Σ67 (337)[1-10] symmetric tilt grain boundary in rock-salt MgO
functional: r²SCAN
distance of closest approach between Mg atoms: 2.58 angstrom
closest Mg-O distance: 1.98 angstrom
distance of closest approach between O atoms: 2.61 angstrom

Mg at the Σ11 STGB (boundary plane (113), tilt axis [1-10]) in fcc Al, substituting for Al, 7.56 solute atoms per nm²
functional: r²SCAN
minimum Mg-Mg internuclear distance: 2.82 angstrom
minimum Mg–Al separation: 2.90 angstrom
change in grain boundary normal expansion with respect to the clean boundary: 0.29 angstrom